Simulation summary

r²SCAN on r²SCAN+rVV10 geometries gives a free-standing (-111) slab of monoclinic (P21/c) ZrO2 with 6 cation layers (with 2 H2O taken up on each face, doped with 1 Ti for Zr per 44 Å² cell, dopants in the second cation layer) (remark: not checked against measurements; sensitive to the arrangement of H) a change on doping in the vacuum-level step (face near the dopants minus far face) of 0.19 eV.
LDA on r²SCAN+rVV10 geometries predicts that a free-standing (001) slab of polar orthorhombic (Pca21) Hf0.5Zr0.5O2 with 6 cation layers (polar axis c, Hf and Zr in alternate planes, 1×2 cell, with 2 × (OH⁻ added on the positive face and H⁺ added on the negative face), doped with 1 Y for Hf and 1 interstitial H per 53 Å² cell, dopants in the outermost cation layer at the polarization's negative face) (remark: not checked against measurements; sensitive to the arrangement of H) has a change on doping in the vacuum-level step (polarization's positive face minus polarization's negative face) of 0.24 eV.
LDA on r²SCAN+rVV10 geometries predicts that a free-standing (001) slab of monoclinic (P21/c) Hf0.5Zr0.5O2 with 6 cation layers (layer-ordered Hf/Zr, (2×1) surface cell, no adsorbates, 2 Gd on Hf sites with 1 O vacancy per 53 Å² cell, dopants in the middle layers) (remark: not checked against measurements; its sign can depend on which middle layer the dopants took) has a change on doping in the vacuum-level step (face with the higher vacuum level before doping minus face with the lower vacuum level before doping) of -0.54 eV.
r²SCAN+rVV10 predicts that a free-standing (-111) slab of monoclinic (P21/c) ZrO2 with 6 cation layers (2 H2O per face per 44 Å² cell, with 1 Sr substituting Zr and 1 O vacancy in the same cell, dopants in cation layer 2) (remark: not checked against measurements; sensitive to the arrangement of H) has a change on doping in the vacuum-level step (face near the dopants minus far face) of -0.62 eV.
r²SCAN on r²SCAN+rVV10 geometries predicts that a free-standing (111) slab of polar orthorhombic (Pca21) ZrO2 with 6 cation layers (c-polarized, +P face with 1 extra OH⁻ and −P face with 1 extra H⁺, doped 2 La for Zr with 1 O vacancy per 46 Å² cell, dopants at the +P surface) (remark: not checked against measurements; sensitive to the arrangement of H) has a change on doping in the vacuum-level step (polarization's positive face minus polarization's negative face) of -1.22 eV.
r²SCAN+rVV10 predicts that a free-standing (001) slab of polar orthorhombic (Pca21) Hf0.5Zr0.5O2 with 6 cation layers (polar axis c, Hf and Zr in alternate planes, 1×2 cell, with 2 × (OH⁻ added on the positive face and H⁺ added on the negative face), doped with 1 La for Hf and 1 F for O per 53 Å² cell, dopants in the middle layers) (remark: not checked against measurements; includes a lasting rearrangement of the host; includes a rearrangement of a face; sensitive to the arrangement of H; its sign can depend on which middle layer the dopants took) has a change on doping in the vacuum-level step (polarization's positive face minus polarization's negative face) of 0.35 eV.
r²SCAN+rVV10 predicts that a free-standing (111) film of 6 cation layers cut from polar orthorhombic (Pca21) HfO2 (polar axis c, with 1 × (OH⁻ added on the positive face and H⁺ added on the negative face), doped with 2 Al for Hf and 1 O vacancy per 45 Å² cell, dopants in the outermost cation layer at the polarization's negative face) (remark: not checked against measurements; includes a lasting rearrangement of the host; sensitive to the arrangement of H) has a change on doping in the vacuum-level step (polarization's positive face minus polarization's negative face) of -0.94 eV.
LDA on r²SCAN+rVV10 geometries predicts that a free-standing (001) film of 6 cation layers cut from polar orthorhombic (Pca21) Hf0.5Zr0.5O2 (polar axis c, Hf and Zr in alternate planes, 1×2 cell, with 2 × (OH⁻ added on the positive face and H⁺ added on the negative face), doped with 2 Lu for Hf and 1 O vacancy per 53 Å² cell, dopants in the outermost cation layer at the polarization's positive face) (remark: not checked against measurements; includes a lasting rearrangement of the host; sensitive to the arrangement of H) has a change on doping in the vacuum-level step (polarization's positive face minus polarization's negative face) of 0.42 eV.
r²SCAN on r²SCAN+rVV10 geometries gives a free-standing (001) slab of polar orthorhombic (Pca21) ZrO2 with 6 cation layers (tin substituted for zirconium in the surface cation layer on the negative polar side, 1 per 53 Å² (1×2) cell, each cell with 2 OH⁻ added on the positive side and 2 H⁺ on the negative, polar axis along c) (remark: not checked against measurements; sensitive to the arrangement of H) a change on doping in the vacuum-level step (polarization's positive face minus polarization's negative face) of 0.00 eV.
r²SCAN+rVV10 gives a (0001)-cut slab of B4 (wurtzite, P63mc) GaN with 7 cationic layers and vacuum on both sides (2×2 cell of 35 Å², terminated by 3 OH⁻ (positive face) and 3 H⁺ (negative face), with 1 Ga replaced by Sc in the middle layers) (remark: not checked against measurements; sensitive to the arrangement of H; its sign can depend on which middle layer the dopants took) a change on doping in the vacuum-level step (polarization's positive face minus polarization's negative face) of -0.02 eV.
PBEsol on r²SCAN+rVV10 geometries predicts that a free-standing (001) slab of polar orthorhombic (Pca21) Hf0.5Zr0.5O2 with 6 cation layers (c-axis polar, Hf and Zr planes alternating, (1×2) cell, 2 OH⁻ adsorbed at the positive polar face and 2 H⁺ at the negative polar face, 2 Sc substituted for Hf and 1 O vacancy in each 53 Å² cell, dopants in the first cation layer of the negative polar face) (remark: not checked against measurements; sensitive to the arrangement of H) has a change on doping in the vacuum-level step (polarization's positive face minus polarization's negative face) of 0.06 eV.